DFT results

1. rhombohedral CuAl7 [R-3m]: PBE lattice parameter a 2.855 angstrom, unit-cell parameter c 53.81 angstrom
2. rhombohedral Ga4AlP5(11-20) surface [R3m], 5.8 Å film: LDA electron affinity 5.17 eV
3. cubic Li4Al3GaC4 [P-43m]: GW (G0W0@PBE) computed band gap Eg 1.60 eV
4. MgGeO3 [R32], neutral Ge vacancy, 40-atom cell: PBEsol mean radial shift ⟨Δr⟩ of the defect's first neighbours (negative if inward) 0.199 angstrom, maximum host-atom displacement Δr_max 0.236 angstrom
5. orthorhombic Hf3Zr2Sn [Pmm2], lead-on-tin substitution (Pb_Sn), 25% Pb: PBEsol lattice parameter a 3.184 angstrom, cell parameter along the b axis 15.21 angstrom, unit-cell parameter c 5.398 angstrom, average distance from the dopant site to its 12 nearest neighbors 3.149 angstrom, relative variation of the volume per atom 0.503 %
6. delafossite PdCoO2 [R-3m], (11-20) surface, 5.6 Å film: LDA electronic density of states near the Fermi level (within about 0.2 eV) 0.760 states/eV per atom
7. orthorhombic MgZnO2(100) surface [Pmn21], 8.3 Å film: PBE surface energy σ 1.10 J m-2
8. rutile hafnium oxide(001) surface [P42/mnm], 4.8 Å film: vdW-DF-C09 electron affinity 1.86 eV [measured: HfO2 (phase not stated): electron affinity = 2.7 eV]